DFT results

crystal	symmetry	case	theory	result
Pb3Th5	#193	Ge(Pb) center, substituted fraction x = 1/12	r2SCAN	lattice parameter a 9.508 Å; unit-cell parameter c 6.514 Å; ⟨d⟩ from the doped site to its 11 NNs 3.407 Å; relative change in volume per atom -1.095 %
HgO	P3221	Ti substituting for Hg, 1 in 12	r2SCAN+rVV10	lattice parameter a 3.612 Å; unit-cell parameter c 8.671 Å; ⟨d⟩ from the doped site to its 2 NNs 1.776 Å; relative change in volume per atom 2.664 %
ordered In0.875Ga0.125As0.125Sb0.875	#8	S(Sb) center (site 1 of 7), substituted fraction x = 1/21	r2SCAN	lattice parameter a 7.896 Å; b-axis lattice constant 4.556 Å; unit-cell parameter c 29.79 Å; ⟨d⟩ from the doped site to its 4 NNs 2.692 Å; relative change in volume per atom -0.706 %
CaHfO5Si	#15	Ge(Si) center, substituted fraction x = 1/4	HSE06	lattice parameter a 6.808 Å; b-axis lattice constant 8.944 Å; unit-cell parameter c 7.418 Å; ⟨d⟩ from the doped site to its 4 NNs 1.750 Å; relative change in volume per atom 1.213 %
Ba4Nb2O9	#176	Sn(Nb) center, substituted fraction x = 1/4	r2SCAN	lattice parameter a 6.103 Å; unit-cell parameter c 16.63 Å; ⟨d⟩ from the doped site to its 3 NNs 2.009 Å; relative change in volume per atom 0.953 %
CaGe2PdRh	#119	-	r2SCAN	lattice parameter a 4.178 Å; unit-cell parameter c 10.42 Å
ordered W0.4Mo0.6S0.4Se1.6	-	Bi(Mo) center (site 3 of 3) in a sheet, substituted fraction x = 1/6	PBEsol	lattice parameter a 3.278 Å; b-axis lattice constant 29.02 Å; separation of the outermost nuclei along the surface normal 3.609 Å; ⟨d⟩ from the doped site to its 6 NNs 2.815 Å; ΔA_atom/A_atom 4.562 %
HfNbAg	P4/nmm	-	r2SCAN	lattice parameter a 3.410 Å; unit-cell parameter c 9.718 Å; mass density 11.14 g/cm³; average distance from each atom to its closest neighbor 2.867 Å; smallest interatomic separation 2.840 Å
inverse spinel Fe2NiO4	#74	-	r2SCAN	lattice parameter a 5.935 Å; b-axis lattice constant 5.955 Å; unit-cell parameter c 8.347 Å
cubic O3Sc2	-	Gd(Sc) center (site 1 of 2), substituted fraction x = 1/16	PBEsol	lattice parameter a 9.847 Å; ⟨d⟩ from the doped site to its 6 NNs 2.255 Å; relative change in volume per atom 1.805 %
anti-bixbyite Mg3N2	-	Sn(Mg) center, substituted fraction x = 1/24	HSE06	lattice parameter a 9.984 Å; ⟨d⟩ from the doped site to its 4 NNs 2.295 Å; relative change in volume per atom 1.961 %
MgO6WZn2	#146	-	r2SCAN	lattice parameter a 5.166 Å; unit-cell parameter c 13.82 Å
Cu3AsTe4	Pmn21	Al substituting for As, 1 in 4	r2SCAN	lattice parameter a 8.373 Å; b-axis lattice constant 7.227 Å; unit-cell parameter c 6.954 Å; ⟨d⟩ from the doped site to its 4 NNs 2.627 Å; relative change in volume per atom -0.553 %
Au3GaMg4	#123	Sn(Ga) center, substituted fraction x = 1/4	r2SCAN	lattice parameter a 3.245 Å; unit-cell parameter c 13.81 Å; ⟨d⟩ from the doped site to its 14 NNs 3.188 Å; relative change in volume per atom 1.990 %
MnNi6Pt5	#65	-	PBEsol	lattice parameter a 3.746 Å; b-axis lattice constant 11.23 Å; unit-cell parameter c 7.195 Å; mass density 15.18 g/cm³; average distance from each atom to its closest neighbor 2.570 Å; smallest interatomic separation 2.545 Å
SiC	P3m1	Re substituting for Si (site 1 of 5), 1 in 20	r2SCAN	lattice parameter a 3.093 Å; unit-cell parameter c 12.68 Å; ⟨d⟩ from the doped site to its 4 NNs 1.998 Å; relative change in volume per atom 1.762 %
AgLaSeTe	#14	-	HSE06	lattice parameter a 6.846 Å; b-axis lattice constant 8.015 Å; unit-cell parameter c 7.891 Å
MgZr2	#12	-	r2SCAN	lattice parameter a 5.603 Å; b-axis lattice constant 3.238 Å; unit-cell parameter c 7.998 Å
rhombohedral BiFeO3	-	Li(Fe) center, substituted fraction x = 1/8	r2SCAN	lattice parameter a 5.547 Å; unit-cell parameter c 13.83 Å; ⟨d⟩ from the doped site to its 6 NNs 2.163 Å; relative change in volume per atom -1.363 %
ordered Sn0.1Si0.9	#8	-	r2SCAN	lattice parameter a 6.797 Å; b-axis lattice constant 19.64 Å; unit-cell parameter c 3.919 Å
A15 PtTi3	-	Al(Ti) center, substituted fraction x = 1/24	r2SCAN	lattice parameter a 5.019 Å; ⟨d⟩ from the doped site to its 14 NNs 2.911 Å; relative change in volume per atom -0.245 %
CrFO4Y	#12	-	HSE06	lattice parameter a 9.208 Å; b-axis lattice constant 7.149 Å; unit-cell parameter c 6.629 Å
Pd3Cu2In	Cmmm	-	r2SCAN	lattice parameter a 4.173 Å; b-axis lattice constant 12.54 Å; unit-cell parameter c 6.672 Å; mass density 10.68 g/cm³; average distance from each atom to its closest neighbor 2.621 Å; smallest interatomic separation 2.578 Å
Ge12SiSn	#160	-	r2SCAN	lattice parameter a 4.047 Å; unit-cell parameter c 69.44 Å
Bi3SbSc4	#13	Pb(Sc) center (next to 5 Bi and 1 Sb), 4.17% Pb-doped	r2SCAN	lattice parameter a 7.359 Å; b-axis lattice constant 8.496 Å; unit-cell parameter c 7.357 Å; ⟨d⟩ from the doped site to its 6 NNs 3.124 Å; relative change in volume per atom 1.477 %
RuV7	#139	-	r2SCAN	lattice parameter a 4.207 Å; unit-cell parameter c 11.90 Å; mass density 7.216 g/cm³; average distance from each atom to its closest neighbor 2.551 Å; smallest interatomic separation 2.542 Å
Cs2H6NaSc	-	slab model of the (110) surface, roughly 9 angstroms thick	PBEsol	lattice parameter a 6.273 Å; b-axis lattice constant 8.871 Å; separation of the outermost nuclei along the surface normal 8.694 Å
FeSTe	#10	-	r2SCAN	lattice parameter a 5.111 Å; b-axis lattice constant 3.596 Å; unit-cell parameter c 5.900 Å; mass density 6.664 g/cm³; average distance from each atom to its closest neighbor 2.342 Å; mean interatomic distance between tellurium and its 4 nearest neighbouring atoms 2.573 Å
altaite (PbTe)	-	Na(Pb) center, substituted fraction x = 1/16	r2SCAN	lattice parameter a 6.510 Å; ⟨d⟩ from the doped site to its 6 NNs 3.257 Å; relative change in volume per atom -1.206 %
SZr	#129	Ag(Zr) center, substituted fraction x = 1/16	r2SCAN	lattice parameter a 3.598 Å; unit-cell parameter c 5.604 Å; ⟨d⟩ from the doped site to its 6 NNs 2.795 Å; relative change in volume per atom 0.824 %
Al2Hf2Pt	#127	Zn(Al) center, substituted fraction x = 1/16	r2SCAN	lattice parameter a 6.434 Å; unit-cell parameter c 4.276 Å; ⟨d⟩ from the doped site to its 9 NNs 2.717 Å; relative change in volume per atom -0.177 %
Ag2ScSr	#123	Au(Ag) center, substituted fraction x = 1/16	r2SCAN	lattice parameter a 3.592 Å; unit-cell parameter c 7.475 Å; ⟨d⟩ from the doped site to its 5 NNs 2.893 Å; relative change in volume per atom -0.319 %